First-principles data

Q: What does MACE-MPA-0 (machine-learned potential) give for BiSbTe3 (Immm)?
A: The volume is 33.4 Å3/atom.

Task: estimate the PET-MAD-S 1.6 (machine-learned potential) result for HfSi5C4Ge2 (Pmm2) (+0.8% biaxial strain in the (100) plane).
Answer: volume 14.3 Å3/atom